Calculated properties

Ta2Co3Al (Cmmm) by r2SCAN meta-GGA → mean density of states in a window of roughly ±0.2 eV centred on E_F 0.857 states/eV per atom
Mo2TiSi3 (Amm2), uniaxially strained by +0.75% along [010] by MS-PBEl → mean density of states in a window of roughly ±0.2 eV centred on E_F 0.147 states/eV per atom, energy relative to the unstrained structure 0.735 meV/atom, σ_uniaxial (tensile > 0) 2.385 GPa
CuInSn (R-3m) by GAM → mean density of states in a window of roughly ±0.2 eV centred on E_F 0.414 states/eV per atom
TiV2Mn3 (P4/mmm) by optB88-vdW (remark: doubtful) → mean density of states in a window of roughly ±0.2 eV centred on E_F 0.507 states/eV per atom, near-E_F spin polarization -44.06 %, maximum local spin moment 0.934 μ_B